With PBE+D3(BJ), we obtain for In5GaSe6 in Cm an electron effective mass of 0.07 m_e.
With PBE, we obtain for Y3LuN4 in Pm-3m (remark: doubtful: the gap is so narrow that the bands may be inverted) an electron effective mass of 0.16 m_e.
With PBE, we obtain for Al<sub>2</sub>InB<sub>3</sub>N<sub>6</sub> in Cm an electron effective mass of 0.43 m_e.
With LDA, we obtain for ordered RbSnCl<sub>2.5</sub>Br<sub>0.5</sub> in Cmmm an electron effective mass of 0.10 m_e.
With PBEsol, we obtain for Sc3AlInN5 in Cm an electron effective mass of 0.49 m_e.
Calculations on a nanosheet of β-InSe (thickness of 3 layers) with r²SCAN+D3(BJ)-ATM yield an electron effective mass of 0.16 m_e.
With PBE+D3(BJ), we obtain for ordered WS<sub>1.5</sub>Se<sub>0.5</sub> in P2/m (remark: doubtful) an electron effective mass of 0.56 m_e.
Calculations on ordered HfGe<sub>0.5</sub>Si<sub>1.5</sub>N<sub>4</sub> in Cm with LDA yield an electron effective mass of 0.38 m_e.
Calculations on MgAlInS<sub>4</sub> in Imma with PBE yield an electron effective mass of 0.37 m_e.
Calculations on YSc<sub>2</sub>AlN<sub>4</sub> in P2/m with PBEsol (remark: doubtful: the gap is so narrow that the bands may be inverted) yield an electron effective mass of 0.19 m_e.
With PBE, we obtain for ScAlO3 in R-3 an electron effective mass of 2.67 m_e.
Calculations on ordered V<sub>2</sub>Mo<sub>0.5</sub>W<sub>0.5</sub>O<sub>8</sub> in C2 with PBEsol (remark: doubtful: it relaxed to a cell whose proportions differ from the given one's by over 8%) yield an electron effective mass of 0.83 m_e.
With LDA, we obtain for Al4SiO8 in C2/m an electron effective mass of 0.40 m_e.
Calculations on TiSn<sub>2</sub>SiO<sub>8</sub> in C2/m with PBE (remark: doubtful) yield an electron effective mass of 1.78 m_e.
With r²SCAN, we obtain for ordered Zn<sub>0.125</sub>Cd<sub>0.875</sub>Te in P3m1 an electron effective mass of 0.10 m_e.
Calculations on BaCaRe2H18 in P-3m1 with PBEsol+SOC yield an electron effective mass of 1.43 m_e.